DFT results

Task: estimate the scalar-relativistic r2SCAN result for an isolated neutral Ne–Au atom pair (lowest unrestricted SCF solution located).
Answer: number of unpaired electrons (nα − nβ) at r = 1.2 Å 1, number of unpaired electrons (nα − nβ) at r = 1.3 Å 1, number of unpaired electrons (nα − nβ) at r = 1.4 Å 1, number of unpaired electrons (nα − nβ) at r = 1.5 Å 1, number of unpaired electrons (nα − nβ) at r = 1.6 Å 1 and number of unpaired electrons (nα − nβ) at r = 1.8 Å 1

Q: What does scalar-relativistic ωB97M-V give for an isolated neutral Zn–Ir atom pair (lowest unrestricted SCF solution located) (remark: unlike r2SCAN's)?
A: The number of unpaired electrons (nα − nβ) at r = 2 Å is 1.

Task: estimate the scalar-relativistic r2SCAN result for an isolated neutral Fe–Nb atom pair (lowest unrestricted SCF solution located).
Answer: number of unpaired electrons (nα − nβ) at r = 0.25 Å 1, number of unpaired electrons (nα − nβ) at r = 0.3 Å 1, number of unpaired electrons (nα − nβ) at r = 0.35 Å 1, number of unpaired electrons (nα − nβ) at r = 0.4 Å 1, number of unpaired electrons (nα − nβ) at r = 0.45 Å 1 and number of unpaired electrons (nα − nβ) at r = 0.5 Å 1

Task: estimate the scalar-relativistic r2SCAN result for an isolated neutral Ti–Hg atom pair (lowest unrestricted SCF solution located).
Answer: number of unpaired electrons (nα − nβ) at r = 0.7 Å 4, number of unpaired electrons (nα − nβ) at r = 0.8 Å 4, number of unpaired electrons (nα − nβ) at r = 0.9 Å 4, number of unpaired electrons (nα − nβ) at r = 1 Å 4, number of unpaired electrons (nα − nβ) at r = 1.1 Å 4 and number of unpaired electrons (nα − nβ) at r = 1.2 Å 4

Task: estimate the scalar-relativistic r2SCAN result for an isolated pair of neutral N and Bi atoms (lowest electronic state found, spin-unrestricted) (remark: spin-contaminated, so the true ground state's may differ).
Answer: number of unpaired electrons (nα − nβ) at r = 2 Å 0.00

Task: estimate the scalar-relativistic r2SCAN result for an isolated pair of neutral Fe and Sr atoms (lowest electronic state found, spin-unrestricted).
Answer: number of unpaired electrons (nα − nβ) at r = 0.25 Å 2, number of unpaired electrons (nα − nβ) at r = 0.3 Å 2, number of unpaired electrons (nα − nβ) at r = 0.35 Å 0.00, number of unpaired electrons (nα − nβ) at r = 0.4 Å 4, number of unpaired electrons (nα − nβ) at r = 0.45 Å 4 and number of unpaired electrons (nα − nβ) at r = 0.5 Å 2

Task: estimate the scalar-relativistic r2SCAN result for an isolated neutral B–Cu atom pair (lowest unrestricted SCF solution located).
Answer: number of unpaired electrons (nα − nβ) at r = 0.35 Å 2, number of unpaired electrons (nα − nβ) at r = 0.4 Å 2, number of unpaired electrons (nα − nβ) at r = 0.45 Å 2, number of unpaired electrons (nα − nβ) at r = 0.5 Å 2, number of unpaired electrons (nα − nβ) at r = 0.6 Å 2 and number of unpaired electrons (nα − nβ) at r = 0.7 Å 2

Q: What does scalar-relativistic r2SCAN give for an isolated pair of neutral Ti and Br atoms (lowest electronic state found, spin-unrestricted)?
A: The number of unpaired electrons (nα − nβ) at r = 1.2 Å is 5, the number of unpaired electrons (nα − nβ) at r = 2 Å is 3 and the number of unpaired electrons (nα − nβ) at r = 2.2 Å is 3.

Task: estimate the scalar-relativistic ωB97M-V result for an isolated neutral Nb–Xe atom pair (lowest unrestricted SCF solution located) (remark: unlike r2SCAN's).
Answer: number of unpaired electrons (nα − nβ) at r = 0.6 Å 1, number of unpaired electrons (nα − nβ) at r = 1.2 Å 3, number of unpaired electrons (nα − nβ) at r = 1.3 Å 1, number of unpaired electrons (nα − nβ) at r = 1.4 Å 1, number of unpaired electrons (nα − nβ) at r = 1.5 Å 3 and number of unpaired electrons (nα − nβ) at r = 1.6 Å 3

Task: estimate the scalar-relativistic ωB97M-V result for an isolated neutral He–Tl atom pair (lowest unrestricted SCF solution located) (remark: unlike r2SCAN's).
Answer: number of unpaired electrons (nα − nβ) at r = 0.4 Å 1, number of unpaired electrons (nα − nβ) at r = 0.45 Å 1, number of unpaired electrons (nα − nβ) at r = 0.5 Å 1 and number of unpaired electrons (nα − nβ) at r = 0.6 Å 1

Task: estimate the scalar-relativistic ωB97M-V result for an isolated neutral Y–Pt atom pair (lowest unrestricted SCF solution located) (remark: unlike r2SCAN's).
Answer: number of unpaired electrons (nα − nβ) at r = 0.8 Å 1

Task: estimate the scalar-relativistic r2SCAN result for an isolated neutral Si–Hf atom pair (lowest unrestricted SCF solution located).
Answer: number of unpaired electrons (nα − nβ) at r = 1.2 Å 2, number of unpaired electrons (nα − nβ) at r = 1.3 Å 2, number of unpaired electrons (nα − nβ) at r = 1.6 Å 2 and number of unpaired electrons (nα − nβ) at r = 2.2 Å 0.00

Q: What does scalar-relativistic r2SCAN give for an isolated pair of neutral Na and Br atoms (lowest electronic state found, spin-unrestricted)?
A: The number of unpaired electrons (nα − nβ) at r = 1.1 Å is 0.00, the number of unpaired electrons (nα − nβ) at r = 1.2 Å is 0.00, the number of unpaired electrons (nα − nβ) at r = 1.3 Å is 0.00, the number of unpaired electrons (nα − nβ) at r = 1.4 Å is 0.00, the number of unpaired electrons (nα − nβ) at r = 1.5 Å is 0.00 and the number of unpaired electrons (nα − nβ) at r = 1.6 Å is 0.00.

Q: What does scalar-relativistic MP2 give for an isolated pair of neutral Ru and Sb atoms (lowest electronic state found, spin-unrestricted) (remark: unlike r2SCAN's)?
A: The number of unpaired electrons (nα − nβ) at r = 1.2 Å is 1.

Q: What does scalar-relativistic PBE0 give for an isolated pair of neutral S and Hf atoms (lowest electronic state found, spin-unrestricted) (remark: unlike r2SCAN's)?
A: The number of unpaired electrons (nα − nβ) at r = 1.1 Å is 2.

Task: estimate the scalar-relativistic r2SCAN result for an isolated neutral O–Au atom pair (lowest unrestricted SCF solution located).
Answer: number of unpaired electrons (nα − nβ) at r = 0.2 Å 1, number of unpaired electrons (nα − nβ) at r = 0.25 Å 1, number of unpaired electrons (nα − nβ) at r = 0.3 Å 1, number of unpaired electrons (nα − nβ) at r = 0.35 Å 1, number of unpaired electrons (nα − nβ) at r = 0.4 Å 1 and number of unpaired electrons (nα − nβ) at r = 0.45 Å 1

Task: estimate the scalar-relativistic CCSD(T) result for an isolated neutral Ne–S atom pair (lowest unrestricted SCF solution located) (remark: unlike r2SCAN's).
Answer: number of unpaired electrons (nα − nβ) at r = 0.15 Å 0.00, number of unpaired electrons (nα − nβ) at r = 0.2 Å 0.00, number of unpaired electrons (nα − nβ) at r = 0.25 Å 0.00, number of unpaired electrons (nα − nβ) at r = 0.3 Å 0.00, number of unpaired electrons (nα − nβ) at r = 0.35 Å 0.00 and number of unpaired electrons (nα − nβ) at r = 1.8 Å 0.00

Q: What does scalar-relativistic CCSD(T) give for an isolated neutral Si–Lu atom pair (lowest unrestricted SCF solution located) (remark: unlike r2SCAN's)?
A: The number of unpaired electrons (nα − nβ) at r = 0.6 Å is 1.

Task: estimate the scalar-relativistic r2SCAN result for an isolated neutral Y–Sn atom pair (lowest unrestricted SCF solution located).
Answer: number of unpaired electrons (nα − nβ) at r = 2.2 Å 1

Q: What does scalar-relativistic LDA give for an isolated neutral Al–Br atom pair (lowest unrestricted SCF solution located) (remark: unlike r2SCAN's)?
A: The number of unpaired electrons (nα − nβ) at r = 0.45 Å is 2 and the number of unpaired electrons (nα − nβ) at r = 0.5 Å is 2.

Task: estimate the scalar-relativistic Hartree-Fock result for an isolated neutral B–F atom pair (lowest unrestricted SCF solution located) (remark: unlike r2SCAN's).
Answer: number of unpaired electrons (nα − nβ) at r = 0.2 Å 2 and number of unpaired electrons (nα − nβ) at r = 0.4 Å 2

Task: estimate the scalar-relativistic ωB97M-V result for an isolated neutral Tc–Ru atom pair (lowest unrestricted SCF solution located) (remark: unlike r2SCAN's).
Answer: number of unpaired electrons (nα − nβ) at r = 0.45 Å 3, number of unpaired electrons (nα − nβ) at r = 0.7 Å 3 and number of unpaired electrons (nα − nβ) at r = 2 Å 1

Q: What does scalar-relativistic PBE0 give for an isolated neutral Na–Mg atom pair (lowest unrestricted SCF solution located) (remark: unlike r2SCAN's)?
A: The number of unpaired electrons (nα − nβ) at r = 0.6 Å is 1.

Task: estimate the scalar-relativistic CCSD(T) result for an isolated neutral Ar–Sr atom pair (lowest unrestricted SCF solution located) (remark: less sure, as one determinant describes the pair poorly; unlike r2SCAN's).
Answer: number of unpaired electrons (nα − nβ) at r = 1.1 Å 2